crystal; symmetry; system; method; remark; result
zinc-blende ZnS; F-43m; Al on Zn's site next to interstitial H, charge 0, C3v symmetry, local vibrational mode: the 2nd highest of 5, a bend or wag of H across its bond to Al, 2-fold degenerate; PBEsol at r2SCAN's lattice; -; harmonic wavenumber (64-site cell, one k-point) 853 cm-1
(101) surface of α-cristobalite SiO2 with 4.9 Q³ silanols/nm²; -; "band of the bend of OH bonded to Si (mixed with the Si-O stretch of OH bonded to Si; motion of the slab's own bonds; the lower in wavenumber of 2 such; one mode per cell) at the reacting site before the step O-SiMe3* + Al2Me6 → O-Al2Me5* + SiMe4 (earlier: SiMe3(NMe2) binds at O-H and loses NMe2 as HNMe2), cell area 1.6 nm²"; r2SCAN+rVV10; such values missed their lab check in r2SCAN+rVV10; harmonic wavenumber 886 cm-1
GaN; -; B-on-Ga substitution next to an As-on-N substitution, charge +4, C1 symmetry, local vibrational mode: the 2nd highest of 5 found about its light atoms; r2SCAN; further local modes may be missing; "harmonic wavenumber 988 cm-1; harmonic wavenumber (¹⁰B in place of ¹¹B at the defect's B) 1021 cm-1; harmonic wavenumber (¹⁵N in place of ¹⁴N at an N 1.47 Å from the defect's B) 981 cm-1"
InP; -; Si-on-In substitution next to a Mg-on-In substitution, charge 0, Cs symmetry, local vibrational mode: the 3rd highest of 12 found about its light atoms; PBEsol at r2SCAN's lattice; further local modes may be missing; harmonic wavenumber (64-site cell, one k-point) 392 cm-1